DFT results

[r2SCAN meta-GGA] molybdenum in Im-3m, freestanding 1.34-nm-thick (110)-oriented thin film, number of atomic layers: 6, T: 300 K, transport axis: [001] (remark: not checked against measurements): ballistic-limit G/W = 23.4 G₀/nm, ballistic conductance per unit cross-sectional area = 1.35 ×10¹⁵ S/m², area-normalized ballistic conductance relative to bulk = 1.10, relative conductivity σ/σ_bulk (constant-τ approximation, same τ for both) = 0.966